First-principles data

r2SCAN meta-GGA predicts that Sn2Ge3C (P3m1) (+1.2% biaxial strain in the (10-10) plane) has a lowest zone-center optical phonon frequency (negative if imaginary) of 48.00 cm^-1.

GGA-PBEsol predicts that GaZnTiZr (I-4m2) has a lowest zone-center optical phonon frequency (negative if imaginary) of 154.0 cm^-1, a phonon-limited basal-plane resistivity at 300 K of 27.50 μΩ cm, a phonon-limited electrical resistivity ρc at 300 K of 71.72 μΩ cm, an electron-phonon coupling strength λ of 0.408 and an electron mean free path at 300 K of 4.093 nm.